Relaxed structures from a DFT study of these cases:
- N on O's site with added F near the interface of amorphous SiO2 on amorphous InGaZnO4
- N on O's site near the interface of amorphous SiO2 on amorphous InGaZnO4

They can include metastable forms and reference structures, such as a clean host or a free molecule. Learned potentials proposed many of the starting structures, and made any amorphous part.

A periodic cell (FGa20In20NO149Si35Zn20, charge +3, net moment 1 μB), relaxed in r2SCAN:
246
Lattice="11 0 0 0 11 0 0 0 26.3236" pbc="T T T"
Si 9.335 10.093 0.129
O 4.718 10.244 0.138
O 7.642 9.934 0.181
O 6.738 1.867 0.409
O 1.538 7.444 0.49
O 9.759 0.541 0.587
Zn 8.844 2.154 0.614
O 4.668 3.702 0.6
Zn 0.434 5.761 0.561
Ga 6.3 0.129 0.7
O 2.178 2.454 0.755
In 5.384 5.782 0.83
O 2.038 10.355 0.796
O 9.519 6.01 0.976
O 6.527 7.521 1.179
O 10.011 9.012 1.178
In 8.556 7.578 1.784
Ga 0.914 8.715 1.815
Zn 3.032 3.824 1.952
In 1.895 0.936 2.178
O 9.1 3.19 2.243
O 1.089 4.686 2.177
Zn 4.696 9.304 2.548
O 6.106 10.746 2.479
O 4.337 5.377 2.634
O 2.834 8.405 2.731
Ga 10.766 3.535 2.864
O 0.07 7.48 3.084
O 6.083 2.752 3.206
O 0.796 10.182 3.179
O 3.526 10.895 3.271
O 0.55 1.971 3.393
Zn 7.94 2.347 3.481
O 3.227 2.56 3.521
O 8.201 8.481 3.631
Ga 5.595 4.454 3.661
Zn 3.762 6.971 3.665
Zn 0.852 5.881 3.804
Zn 7.46 10.227 3.822
In 5.06 1.11 3.938
O 7.063 5.55 3.853
Ga 2.355 9.694 4.061
O 8.655 0.715 4.271
O 5.199 8.203 4.258
O 10.487 4.446 4.54
In 10.751 0.519 4.684
In 9.992 8.13 4.745
Zn 6.879 7.347 4.763
O 2.464 6.147 4.873
Ga 2.627 2.175 5.211
In 8.499 4.861 5.226
O 6.233 10.852 5.263
O 4.853 4.488 5.375
O 1.822 0.562 5.489
O 7.444 3.017 5.563
O 2.697 8.958 5.671
O 8.589 6.87 5.807
O 10.503 9.78 5.82
O 4.344 1.818 5.965
Zn 5.106 9.335 5.954
Ga 3.236 5.005 6.098
O 0.193 6.894 6.063
O 10.231 1.782 6.347
In 8.053 1.048 6.367
Ga 5.737 3.117 6.387
Zn 10.898 3.593 6.353
O 2.049 3.552 6.479
Ga 1.886 7.48 6.451
O 6.159 7.941 7.031
O 9.367 4.682 7.271
In 2.072 10.438 7.264
O 3.098 6.332 7.411
Ga 9.942 6.549 7.434
O 6.243 1.65 7.604
O 6.487 4.57 7.65
O 4.233 10.082 7.637
Zn 10.063 9.71 7.716
O 8.151 10.437 7.701
Ga 4.579 0.88 7.809
O 4.404 3.941 7.82
O 1.541 8.54 8.035
Zn 4.923 6.915 8.069
Ga 7.482 8.73 8.06
O 2.825 1.337 8.33
N 5.304 4.849 8.275
O 9.195 8.011 8.291
Zn 10.476 1.569 8.365
O 8.613 2.093 8.449
Ga 2.367 3.095 8.473
O 0.407 10.901 8.495
Ga 8.09 3.873 8.646
O 0.352 6.068 8.705
O 0.549 3.24 8.85
Ga 7 1.316 9.361
In 2.039 7.096 9.444
O 5.08 0.688 9.741
Ga 10.702 4.692 9.711
O 4.139 7.609 9.707
O 6.816 8.96 9.785
O 6.832 3.144 9.935
O 8.867 5.027 9.881
In 4.781 9.592 9.967
O 3.255 3.279 10.211
Zn 0.9 9.844 10.15
Zn 5.181 3.909 10.601
O 6.042 5.774 10.788
O 2.82 10.205 10.811
O 7.643 0.607 10.917
In 3.156 1.234 10.882
F 3.04 5.762 10.878
O 10.249 10.489 10.879
O 1.26 8.136 11.117
In 8.354 9.6 11.111
Ga 7.843 5.826 11.287
O 9.696 2.634 11.386
O 0.384 5.048 11.379
Ga 4.688 6.789 11.471
Zn 1.998 3.966 11.584
O 8.793 7.347 11.729
Ga 10.542 1.057 11.844
O 1.263 1.861 11.833
In 7.696 2.506 11.908
O 4.752 8.589 12.082
O 5.569 2.642 12.206
In 0.141 6.982 12.441
O 7.721 4.553 12.642
Zn 10.211 4.024 12.668
In 2.658 9.056 12.816
O 3.5 1.25 12.995
O 4.487 5.726 13.087
O 7.584 9.562 13.073
O 9.87 0.218 13.409
O 2.16 6.955 13.403
O 5.849 0.264 13.536
Si 5.009 1.652 13.452
O 2.34 4.226 13.464
O 10.374 8.544 13.634
Ga 5.732 9.281 13.608
O 10.155 5.664 13.724
Zn 8.484 7.909 13.673
O 1.309 10.367 13.705
Si 3.031 5.653 13.911
In 1.799 2.107 14.012
In 6.021 4.331 13.974
Zn 7.816 0.243 14.069
O 8.12 2.162 14.091
O 10.751 2.786 14.087
Si 10.779 10.04 14.114
O 6.51 7.722 14.389
O 4.027 9.297 14.522
O 5.093 2.646 14.688
Si 9.409 2.64 15.009
Si 9.702 5.568 15.281
O 3.365 5.676 15.485
O 8.586 6.77 15.471
O 9.032 4.125 15.552
O 6.346 5.347 15.643
Si 6.919 6.814 15.684
O 10.333 10.129 15.681
O 2.067 2.127 15.971
Si 3.999 9.771 16.106
O 9.71 1.642 16.232
O 10.988 5.786 16.194
O 5.375 10.62 16.223
O 7.865 10.871 16.377
O 2.698 10.631 16.466
Si 9.483 0.096 16.658
O 4.38 3.787 17.047
Si 3.542 5.147 17.022
Si 2.414 1.1 17.143
O 6.554 7.539 17.061
O 4.125 8.552 17.136
Si 6.473 0.228 17.231
O 6.263 1.821 17.369
O 2.048 4.947 17.627
Si 0.554 5.558 17.688
Si 4.932 2.583 17.947
Si 5.163 7.577 17.911
O 3.741 1.483 18.008
O 4.386 6.173 17.954
O 1.188 1.009 18.184
O 9.856 10.822 18.184
O 0.596 7.035 18.341
O 10.543 4.594 18.509
O 6.444 10.542 18.691
Si 10.868 0.764 19.061
O 10.008 2.113 19.31
O 5.362 3.146 19.406
O 5.667 8.118 19.354
O 2.625 8.132 19.675
Si 10.304 3.621 19.782
Si 1.178 7.408 19.79
Si 5.853 9.646 19.912
O 0.269 0.063 20.443
O 3.11 4.01 20.388
O 4.344 10.029 20.377
O 0.179 8.424 20.549
O 1.356 6.045 20.631
O 0.638 3.529 20.674
Si 4.69 3.895 20.658
O 9.102 4.182 20.739
O 5.212 5.42 20.867
Si 3.341 8.885 20.929
Si 1.777 4.563 21.088
O 6.751 9.792 21.24
Si 0.608 9.776 21.346
O 2.176 9.652 21.748
O 4.066 7.729 21.829
O 4.953 3.06 22.018
Si 5.004 6.439 22.104
Si 8.823 3.985 22.317
O 6.49 6.951 22.46
O 7.528 3.07 22.566
O 1.954 4.62 22.689
O 10.803 9.893 22.72
O 6.053 0.854 22.816
Si 6.732 10.388 22.768
O 8.905 8.062 22.912
Si 6.09 2.446 22.977
O 10.158 3.405 23.022
O 8.56 5.417 23.128
O 8.296 10.621 23.153
Si 7.857 6.903 23.27
O 4.376 5.57 23.359
Si 9.433 9.52 23.434
O 6.022 9.414 23.832
Si 2.928 5.02 23.891
O 5.747 2.849 24.52
Si 10.58 3.391 24.587
O 2.316 6.305 24.691
O 0.748 2.306 24.849
O 2.977 3.679 24.833
O 7.56 6.949 24.885
O 9.753 9.499 25.015
O 2.822 9.053 25.055
O 3.001 0.883 25.164
O 10.91 4.881 25.189
O 9.143 3.123 25.34
Si 2.26 2.337 25.444
In 8.713 5.234 25.581
In 6.134 8.452 25.593
Si 2.723 7.532 25.658
Si 3.127 10.422 25.898
Si 5.957 3.176 26.08
O 4.282 7.241 26.125
O 6.883 4.525 26.297

A periodic cell (FGa20In20NO149Si35Zn20, charge +3, net moment 1 μB), relaxed in r2SCAN:
246
Lattice="11 0 0 0 11 0 0 0 26.3236" pbc="T T T"
Si 9.367 10.089 0.127
O 7.7 10.057 0.184
O 4.692 10.243 0.168
O 6.725 1.872 0.4
Zn 0.474 5.706 0.499
O 1.59 7.384 0.519
O 9.915 0.558 0.612
Zn 8.761 2.155 0.597
O 4.609 3.672 0.636
Ga 6.259 0.139 0.713
O 1.982 2.379 0.681
O 1.952 10.279 0.74
In 5.407 5.791 0.908
O 9.564 5.978 0.944
O 6.638 7.504 1.146
O 10.041 9.016 1.154
In 0.848 0.81 1.579
In 8.651 7.536 1.827
Zn 2.945 3.609 1.946
Ga 0.988 8.63 1.871
O 9.101 3.206 2.176
O 1.095 4.698 2.154
O 6.147 10.799 2.492
O 4.349 5.502 2.667
Zn 4.667 9.437 2.675
O 2.753 8.523 2.784
Ga 10.737 3.611 2.853
O 10.992 7.472 3.083
O 0.662 10.224 3.136
O 0.515 1.996 3.249
O 6.092 2.841 3.184
O 3.621 10.973 3.371
Zn 7.931 2.47 3.484
O 8.206 8.518 3.609
O 3.385 2.917 3.696
Ga 5.506 4.499 3.71
Zn 3.713 7.073 3.669
Zn 0.862 5.904 3.783
Zn 7.539 10.297 3.786
O 7.046 5.569 3.852
In 5.107 1.208 3.96
Ga 2.288 9.966 4.042
O 8.676 0.833 4.205
O 5.181 8.27 4.295
O 10.47 4.497 4.525
In 10.744 0.632 4.689
Zn 6.872 7.377 4.712
In 9.979 8.208 4.775
O 2.432 6.214 4.882
Ga 2.667 2.235 5.196
In 8.473 4.918 5.261
O 6.355 10.927 5.27
O 1.796 0.645 5.448
O 4.909 4.62 5.473
O 7.44 3.067 5.572
O 2.455 9.067 5.62
O 8.567 6.928 5.814
O 10.197 9.942 5.827
Zn 5.205 9.425 5.941
O 4.367 1.861 5.988
Ga 3.227 5.058 6.076
O 0.162 7 6.1
In 8.059 1.075 6.336
O 10.241 1.887 6.319
Ga 5.742 3.169 6.43
Zn 10.923 3.695 6.369
O 2.066 3.602 6.495
Ga 1.868 7.551 6.466
O 6.176 8.012 7.063
O 9.376 4.745 7.284
In 2.103 10.495 7.25
O 3.091 6.389 7.401
Ga 9.915 6.619 7.456
O 4.236 10.126 7.52
O 6.27 1.702 7.607
O 6.492 4.608 7.711
Ga 4.629 0.89 7.831
Zn 10.014 9.827 7.764
O 4.407 3.97 7.869
O 8.014 10.595 7.921
Zn 4.928 6.956 8.046
O 1.583 8.605 8.103
Ga 7.456 8.791 8.133
O 2.865 1.361 8.344
Zn 10.547 1.658 8.329
N 5.301 4.886 8.325
O 9.188 8.117 8.286
O 8.681 2.129 8.424
Ga 2.434 3.134 8.478
O 0.422 10.966 8.454
Ga 8.082 3.865 8.683
O 0.329 6.143 8.728
O 0.608 3.302 8.845
Ga 7.157 1.172 9.275
In 2.074 7.097 9.449
O 5.131 0.617 9.725
Ga 10.719 4.728 9.701
O 4.172 7.596 9.721
O 6.864 3.051 9.93
O 8.879 5.021 9.896
O 6.833 8.883 9.875
In 4.822 9.562 10.063
Zn 0.949 9.798 10.085
O 3.296 3.26 10.239
Zn 5.23 3.844 10.602
O 6.066 5.72 10.821
O 2.842 10.181 10.814
O 10.301 10.426 10.843
O 7.702 0.541 10.913
In 3.179 1.21 10.862
F 3.051 5.744 10.877
O 1.298 8.113 11.142
In 8.411 9.539 11.153
Ga 7.863 5.795 11.317
O 9.718 2.587 11.366
O 0.4 5.02 11.38
Ga 4.703 6.738 11.483
Zn 2.011 3.935 11.588
Ga 10.566 1.007 11.8
O 1.282 1.823 11.813
O 8.82 7.313 11.755
In 7.714 2.443 11.874
O 4.76 8.54 12.112
O 5.601 2.604 12.226
In 0.176 6.941 12.451
O 7.763 4.494 12.646
Zn 10.206 3.983 12.651
In 2.663 9.023 12.826
O 3.519 1.216 12.981
O 4.505 5.676 13.098
O 7.606 9.512 13.106
O 9.888 0.173 13.369
O 2.181 6.916 13.42
O 5.859 0.212 13.53
Si 5.025 1.606 13.457
O 2.351 4.186 13.47
O 10.407 8.51 13.637
Ga 5.746 9.233 13.633
O 10.168 5.625 13.719
Zn 8.515 7.869 13.705
O 1.33 10.352 13.723
Si 3.049 5.608 13.921
In 1.804 2.053 13.991
In 6.051 4.268 13.97
Zn 7.829 0.209 14.053
O 8.134 2.118 14.085
O 10.762 2.748 14.077
Si 10.794 10.014 14.106
O 6.516 7.676 14.41
O 4.036 9.263 14.539
O 5.114 2.589 14.702
Si 9.423 2.601 14.998
Si 9.717 5.523 15.274
O 9.046 4.083 15.548
O 3.378 5.639 15.497
O 8.6 6.723 15.474
O 6.363 5.29 15.641
Si 6.93 6.759 15.692
O 10.324 10.101 15.666
O 2.105 2.084 15.946
Si 4.01 9.736 16.121
O 9.723 1.609 16.227
O 0.008 5.747 16.18
O 5.379 10.598 16.239
O 7.87 10.843 16.396
O 2.703 10.583 16.49
Si 9.488 0.066 16.656
Si 3.551 5.114 17.032
Si 2.428 1.068 17.133
O 4.387 3.754 17.061
O 6.575 7.474 17.08
O 4.154 8.517 17.149
Si 6.48 0.201 17.247
O 6.273 1.793 17.398
O 2.055 4.92 17.639
Si 0.56 5.53 17.679
Si 5.184 7.534 17.924
O 3.747 1.447 18.013
Si 4.934 2.549 17.961
O 4.394 6.136 17.972
O 1.191 1.012 18.162
O 9.877 10.792 18.18
O 0.591 7.011 18.326
O 10.54 4.573 18.498
O 6.452 10.51 18.707
Si 10.881 0.753 19.044
O 10.007 2.092 19.297
O 5.34 3.11 19.43
O 5.683 8.082 19.369
O 2.619 8.095 19.669
Si 10.291 3.601 19.767
Si 1.159 7.395 19.776
Si 5.852 9.614 19.921
O 0.302 0.068 20.429
O 3.095 4.046 20.387
O 4.337 9.992 20.369
O 0.166 8.433 20.514
O 1.305 6.046 20.645
O 0.618 3.525 20.675
Si 4.668 3.877 20.668
O 9.064 4.152 20.701
O 5.244 5.382 20.889
Si 3.336 8.847 20.921
Si 1.75 4.568 21.089
Si 0.614 9.771 21.322
O 6.727 9.772 21.266
O 2.174 9.615 21.743
O 4.06 7.691 21.825
O 4.882 3.029 22.033
Si 5.01 6.413 22.111
Si 8.774 3.978 22.277
O 6.482 6.956 22.484
O 7.456 3.103 22.558
O 1.931 4.618 22.691
O 10.803 9.9 22.691
O 6.036 0.849 22.833
Si 6.727 10.389 22.784
O 8.904 8.079 22.921
Si 6.038 2.444 22.988
O 10.096 3.363 22.976
O 8.567 5.419 23.081
O 8.298 10.642 23.133
Si 7.87 6.899 23.261
O 4.371 5.539 23.359
Si 9.436 9.544 23.411
Si 2.924 4.988 23.887
O 6.053 9.425 23.882
O 5.696 2.84 24.535
Si 10.543 3.345 24.527
O 0.711 2.241 24.739
O 2.333 6.257 24.727
O 2.954 3.628 24.808
O 7.598 6.926 24.877
O 9.786 9.581 24.992
O 2.964 0.838 25.149
O 10.889 4.822 25.146
O 2.858 9.006 25.063
O 9.12 3.068 25.311
Si 2.209 2.293 25.379
In 8.694 5.198 25.586
In 6.174 8.422 25.614
Si 2.767 7.49 25.678
Si 3.114 10.389 25.905
Si 5.895 3.175 26.096
O 4.331 7.214 26.128
O 6.839 4.514 26.3

A periodic cell (FGa20In20NO149Si35Zn20, charge -2), relaxed in r2SCAN:
246
Lattice="11 0 0 0 11 0 0 0 26.3236" pbc="T T T"
Si 9.331 10.005 0.116
O 7.638 9.918 0.154
O 9.783 0.485 0.402
O 6.756 1.839 0.37
O 1.544 7.435 0.521
Zn 8.873 2.085 0.627
O 4.664 3.684 0.561
Zn 0.447 5.717 0.645
Ga 6.316 0.112 0.747
O 2.186 2.456 0.729
O 2.191 10.434 0.788
In 5.408 5.747 0.927
O 9.538 5.977 0.979
O 6.641 7.42 1.146
O 9.994 8.964 1.187
In 8.627 7.5 1.927
Zn 2.992 3.82 2.024
Ga 0.938 8.597 1.979
In 1.942 0.929 2.217
O 9.067 3.145 2.201
O 1.054 4.629 2.202
O 6.108 10.693 2.491
O 4.332 5.312 2.664
O 2.733 8.362 2.849
Zn 4.675 9.285 2.775
Ga 10.711 3.482 2.911
O 6.053 2.732 3.127
O 10.96 7.342 3.085
O 0.793 10.166 3.093
O 3.562 10.836 3.324
O 0.47 1.887 3.357
O 3.15 2.449 3.449
Zn 7.911 2.391 3.536
Ga 5.624 4.41 3.739
O 8.202 8.487 3.68
Zn 3.697 6.901 3.764
O 7.081 5.528 3.852
Zn 7.467 10.224 3.912
In 5.078 1.12 4.014
Zn 0.763 5.767 3.981
Ga 2.269 9.782 4.189
O 8.638 0.736 4.252
O 5.198 8.09 4.251
O 10.386 4.37 4.542
In 10.696 0.485 4.741
In 9.973 8.034 4.818
O 2.447 5.966 4.869
Zn 6.878 7.307 4.886
Ga 2.594 2.095 5.198
O 6.196 10.805 5.273
O 1.834 0.426 5.401
O 4.843 4.459 5.393
In 8.448 4.845 5.38
O 7.368 3.036 5.55
O 2.83 8.878 5.667
O 10.909 9.61 5.654
O 8.595 6.851 5.808
O 4.312 1.799 5.891
Zn 5.112 9.232 6.004
O 0.244 6.8 6.09
Ga 3.23 4.818 6.242
O 1.869 3.446 6.277
In 7.99 1.149 6.435
O 10.153 1.674 6.423
Ga 1.978 7.386 6.415
Zn 10.879 3.465 6.543
Ga 5.712 3.439 6.726
O 6.342 7.926 6.934
O 8.487 10.241 7.051
O 9.46 4.663 7.29
O 3.266 6.325 7.25
In 2.22 10.285 7.282
Zn 10.303 9.529 7.523
O 6.219 1.79 7.64
O 6.659 4.851 7.606
Ga 10.18 6.433 7.621
O 4.376 10.157 7.588
Ga 4.565 0.989 7.691
O 4.021 3.728 7.808
Ga 7.666 8.809 7.856
O 1.631 8.361 8.059
O 2.789 1.187 8.183
Zn 5.764 6.601 8.345
O 9.326 7.963 8.281
O 0.506 10.768 8.341
Ga 2.353 2.941 8.446
Zn 10.347 1.348 8.554
O 8.514 2.131 8.563
Ga 8.036 4.016 8.606
O 0.484 3.073 8.777
O 0.526 5.848 8.777
In 2.511 6.728 9.197
O 4.466 7.789 9.299
O 7.064 9.573 9.448
Ga 6.878 1.516 9.59
O 5.102 0.799 9.764
Zn 4.875 4.058 9.757
In 4.887 9.689 9.815
O 6.686 3.385 9.925
Ga 10.807 4.479 9.9
O 8.98 5.026 9.891
Zn 0.888 9.909 10.07
O 2.993 3.044 10.218
O 10.09 0.022 10.335
O 6.509 6.616 10.292
N 3.826 5.492 10.383
O 2.874 10.202 10.697
In 8.562 9.698 10.899
In 3.136 1.198 10.983
Ga 8.008 6.096 11.137
Ga 4.802 6.91 11.117
F 2.471 7.531 11.141
O 7.725 0.995 11.18
O 9.925 2.985 11.442
O 0.645 5.203 11.377
Zn 2.611 4.557 11.505
O 9.048 7.541 11.636
Ga 10.463 1.218 11.701
O 0.597 9.017 11.693
In 7.823 3.064 11.857
O 1.235 1.556 11.98
O 4.804 8.67 11.955
O 5.712 2.715 12.366
In 0.15 7.128 12.384
O 7.467 5.004 12.544
In 2.585 9.104 12.67
O 7.505 9.563 12.683
Zn 0.142 4.048 12.9
O 3.607 1.241 13.049
O 9.867 0.065 13.101
Zn 7.82 0.445 13.221
O 4.405 5.965 13.164
O 2.244 4.452 13.425
Si 5.105 1.711 13.535
Ga 5.719 9.352 13.462
O 5.906 0.285 13.647
O 2.024 7.157 13.608
Zn 8.465 8.093 13.569
O 10.23 5.664 13.655
In 5.759 4.453 13.817
O 8.236 2.237 13.901
Si 2.95 5.855 13.943
O 10.312 8.492 13.937
In 1.735 1.552 14.042
O 1.317 10.407 13.961
Si 10.733 10.039 14.074
O 10.855 2.66 14.225
O 4.012 9.379 14.448
O 6.631 7.987 14.459
O 5.089 2.696 14.788
Si 9.396 2.672 14.954
Si 9.704 5.602 15.172
O 8.593 6.766 15.448
O 9.032 4.167 15.457
O 6.263 5.465 15.484
O 3.272 5.753 15.543
Si 6.945 6.874 15.616
O 10.248 10.392 15.594
O 2.131 2.046 15.946
Si 3.99 9.76 16.037
O 10.966 5.761 16.168
O 9.465 1.766 16.297
O 5.298 10.67 16.293
O 2.692 10.56 16.569
O 7.81 10.793 16.597
Si 9.373 0.194 16.652
Si 3.501 5.189 17.03
O 4.154 8.483 17.005
O 4.339 3.831 17.082
O 6.595 7.471 17.084
Si 2.45 1.07 17.156
Si 6.418 0.259 17.267
O 6.265 1.866 17.373
Si 0.513 5.547 17.65
O 2.018 4.961 17.685
Si 4.927 2.61 17.92
Si 5.174 7.564 17.852
O 3.76 1.494 18.033
O 4.354 6.186 18
O 9.918 10.853 18.137
O 1.246 1.065 18.242
O 0.526 7.026 18.326
O 10.517 4.588 18.512
O 6.312 10.659 18.779
Si 10.899 0.761 19.041
O 10.03 2.096 19.349
O 5.606 8.166 19.309
O 5.357 3.149 19.4
O 2.568 8.162 19.644
Si 10.301 3.615 19.779
Si 1.137 7.403 19.753
Si 5.78 9.668 19.92
O 0.275 0.028 20.428
O 3.104 3.982 20.441
O 4.281 10.023 20.447
O 0.127 8.394 20.539
O 1.372 6.057 20.606
O 0.627 3.558 20.689
Si 4.691 3.865 20.661
O 9.087 4.149 20.735
O 5.211 5.389 20.863
Si 3.29 8.85 20.93
Si 1.773 4.583 21.1
O 6.699 9.762 21.245
Si 0.564 9.74 21.34
O 4.024 7.674 21.791
O 2.119 9.577 21.778
O 4.979 3.014 22.007
Si 4.992 6.412 22.092
Si 8.817 3.937 22.314
O 6.477 6.928 22.42
O 7.549 2.976 22.544
O 1.928 4.692 22.698
O 10.751 9.868 22.705
O 8.889 8.003 22.845
Si 6.7 10.322 22.786
O 6.031 0.798 22.857
Si 6.098 2.396 22.988
O 10.16 3.392 23.022
O 8.517 5.368 23.083
Si 7.836 6.857 23.248
O 8.27 10.559 23.153
O 4.373 5.55 23.346
Si 9.397 9.445 23.43
O 6.03 9.303 23.819
Si 2.92 5.043 23.91
O 5.77 2.849 24.507
Si 10.589 3.393 24.596
O 2.352 6.339 24.71
O 0.769 2.312 24.813
O 2.976 3.684 24.799
O 7.562 6.908 24.849
O 9.71 9.347 24.999
O 3.037 0.907 25.085
O 2.856 9.053 25.072
O 10.924 4.884 25.183
O 9.16 3.111 25.347
Si 2.277 2.336 25.439
In 8.712 5.22 25.624
Si 2.748 7.549 25.72
In 6.162 8.434 25.657
Si 3.205 10.459 25.869
Si 5.965 3.157 26.086
O 4.298 7.232 26.193
O 6.886 4.506 26.289
O 4.814 10.278 26.308

A periodic cell (FGa20In20NO149Si35Zn20, charge +3, net moment 1 μB), relaxed in r2SCAN:
246
Lattice="11 0 0 0 11 0 0 0 26.3236" pbc="T T T"
Si 9.387 10.13 0.103
O 4.77 10.233 0.154
O 7.7 9.975 0.254
O 6.771 1.883 0.434
O 9.851 0.578 0.509
Zn 0.569 5.751 0.454
Zn 8.879 2.15 0.574
O 4.711 3.75 0.606
O 1.627 7.453 0.558
Ga 6.313 0.147 0.736
O 2.189 2.471 0.72
O 2.126 10.377 0.847
O 9.672 5.979 0.921
In 5.51 5.767 0.965
O 10.137 9.062 1.11
O 6.733 7.45 1.2
In 8.803 7.577 1.741
Zn 3.025 3.869 1.913
Ga 0.953 8.765 1.863
O 9.084 3.299 2.123
O 1.122 4.753 2.147
In 1.898 1.005 2.189
O 6.018 10.789 2.499
Zn 4.533 9.426 2.579
O 4.239 5.439 2.663
Ga 10.743 3.63 2.777
O 2.692 8.477 2.852
O 5.939 2.801 3.129
O 10.925 7.549 3.139
O 0.718 10.289 3.16
O 0.503 2.068 3.33
Zn 7.811 2.515 3.289
O 3.485 10.942 3.396
O 3.168 2.585 3.462
O 6.98 5.468 3.549
O 8.186 8.589 3.466
Ga 5.437 4.449 3.726
Zn 3.599 6.992 3.743
Zn 7.506 10.359 3.71
Zn 0.841 5.963 3.754
In 5.031 1.191 4.033
O 8.588 0.924 4.073
Zn 6.761 7.34 4.057
O 5.09 8.258 4.218
Ga 2.215 9.839 4.166
O 10.43 4.579 4.421
In 10.637 0.629 4.595
In 9.786 8.189 4.816
O 2.346 6.185 5.017
In 8.441 4.863 5.066
Ga 2.529 2.244 5.161
O 6.344 10.962 5.234
O 1.696 0.614 5.455
O 7.285 3.17 5.473
O 4.811 4.745 5.461
O 8.17 6.865 5.569
O 2.245 8.995 5.735
O 9.935 9.994 5.75
O 4.253 1.98 5.935
Zn 5.252 9.42 5.87
In 7.959 1.21 6.214
O 10.096 1.935 6.214
Zn 10.868 3.734 6.245
O 10.934 7.076 6.201
O 1.875 3.582 6.338
Ga 3.174 5.026 6.357
Ga 1.707 7.451 6.486
Ga 5.632 3.447 6.621
Zn 6.749 6.53 6.905
O 6.283 8.303 7.108
O 9.373 4.834 7.174
O 4.147 10.243 7.241
In 2.042 10.508 7.28
O 6.204 1.829 7.49
O 6.602 4.824 7.614
O 2.684 6.331 7.586
Ga 4.57 0.948 7.705
Ga 9.925 6.586 7.675
Zn 9.96 9.867 7.679
O 4.047 3.982 7.888
O 7.952 10.772 7.954
Zn 10.481 1.725 8.204
O 9.083 8.154 8.208
O 1.448 8.67 8.285
Ga 7.427 9.027 8.315
O 0.314 0.023 8.395
O 2.816 1.333 8.437
O 8.646 2.262 8.411
Ga 2.435 3.154 8.446
Ga 8.016 3.998 8.498
O 0.599 3.284 8.826
O 4.98 7.248 8.862
O 0.141 6.109 8.975
Ga 7.124 1.215 9.135
N 4.245 8.031 9.243
In 1.921 7.016 9.461
O 5.19 0.687 9.566
Zn 5.057 4.142 9.711
O 6.708 3.154 9.753
Ga 10.661 4.533 9.841
O 8.835 4.986 9.885
Zn 0.925 9.739 10.004
O 6.92 9.004 10.096
O 3.216 3.335 10.289
In 5.077 9.891 10.587
F 3.361 6.018 10.732
O 7.733 0.647 10.836
In 3.058 1.263 10.767
O 6.096 5.768 10.763
O 2.921 10.196 10.905
O 10.35 10.426 10.871
O 1.329 8.094 11.188
O 9.808 2.655 11.301
Ga 7.887 5.821 11.315
In 8.46 9.713 11.399
In 7.741 2.638 11.498
O 0.437 5.003 11.451
Zn 2.058 3.936 11.698
Ga 10.575 1.036 11.786
O 8.799 7.354 11.836
O 1.274 1.8 11.855
Ga 4.876 6.421 11.916
O 4.711 8.252 12.098
O 5.849 2.545 12.415
In 0.188 6.925 12.49
O 5.408 10.746 12.53
O 7.969 4.458 12.614
Zn 10.148 3.992 12.735
In 2.65 8.971 12.807
O 3.568 1.489 12.919
Si 5.139 1.242 13.147
O 9.891 0.192 13.347
O 4.457 5.394 13.299
O 7.545 9.641 13.434
O 2.205 6.868 13.462
O 2.214 4.16 13.6
O 10.406 8.541 13.636
Ga 5.729 9.03 13.582
O 10.24 5.636 13.807
Zn 8.536 7.884 13.776
O 1.363 10.349 13.754
In 1.826 1.991 14.007
Si 2.997 5.53 14.037
O 10.826 2.743 14.122
Si 10.803 10.05 14.098
In 6.567 3.524 14.205
O 6.497 7.37 14.158
O 8.254 2.184 14.267
Zn 7.593 0.35 14.401
O 4.116 9.236 14.541
O 5.799 1.371 14.61
Si 9.582 2.61 15.136
Si 9.772 5.546 15.345
O 6.39 4.995 15.501
Si 6.859 6.507 15.513
O 8.539 6.641 15.464
O 3.281 5.646 15.617
O 9.173 4.084 15.686
O 10.356 10.116 15.672
O 2.173 2.016 15.963
Si 4.058 9.63 16.152
O 9.871 1.602 16.345
O 0.032 5.832 16.267
O 5.49 10.357 16.387
O 2.788 10.534 16.497
O 7.935 10.9 16.458
Si 9.571 0.054 16.718
O 6.406 7.265 16.844
O 4.369 3.661 16.99
Si 3.511 5.028 17.095
O 4.05 8.351 17.115
Si 2.467 0.999 17.155
Si 6.524 0.159 17.323
O 6.248 1.75 17.39
O 2.031 4.818 17.731
Si 0.569 5.516 17.757
Si 5.145 7.417 17.862
Si 4.923 2.511 17.982
O 3.759 1.395 18.07
O 4.387 6.008 18.053
O 1.225 0.917 18.171
O 9.924 10.735 18.24
O 0.633 6.991 18.402
O 10.522 4.561 18.535
O 6.587 10.54 18.802
Si 10.932 0.709 19.095
O 5.779 8.06 19.213
O 10.074 2.061 19.32
O 5.347 3.138 19.405
O 2.67 8.06 19.702
Si 10.329 3.574 19.806
Si 1.207 7.38 19.844
Si 5.925 9.543 19.903
O 4.403 9.936 20.302
O 0.36 0.062 20.492
O 3.141 4.037 20.458
O 0.231 8.436 20.573
O 0.673 3.517 20.688
Si 4.721 3.875 20.694
O 9.103 4.11 20.736
O 1.343 6.035 20.712
O 5.303 5.376 20.899
Si 3.403 8.832 20.929
Si 1.791 4.557 21.152
O 6.748 9.638 21.279
Si 0.692 9.765 21.386
O 4.153 7.693 21.823
O 2.265 9.623 21.759
O 4.984 3.001 22.025
Si 5.076 6.4 22.131
Si 8.844 3.939 22.322
O 6.549 6.92 22.503
O 7.548 3.033 22.594
O 6.095 0.793 22.788
O 1.962 4.63 22.751
O 10.896 9.866 22.764
Si 6.788 10.329 22.769
O 8.978 8.033 22.868
Si 6.117 2.385 22.992
O 10.196 3.352 22.983
O 8.371 10.603 23.037
O 8.616 5.383 23.112
Si 7.939 6.878 23.274
O 4.415 5.538 23.366
Si 9.481 9.497 23.398
Si 2.98 4.995 23.934
O 6.151 9.39 23.904
O 5.764 2.774 24.535
Si 10.639 3.355 24.542
O 0.803 2.264 24.788
O 3.047 3.627 24.818
O 2.427 6.261 24.808
O 7.687 6.944 24.891
O 9.709 9.489 24.988
O 10.991 4.843 25.127
O 2.889 9.026 25.103
O 3.048 0.854 25.162
O 9.199 3.106 25.295
Si 2.298 2.304 25.421
In 8.78 5.198 25.582
Si 2.833 7.52 25.749
In 6.26 8.422 25.668
Si 3.185 10.411 25.924
Si 5.982 3.184 26.08
O 6.925 4.521 26.247
O 4.391 7.253 26.235
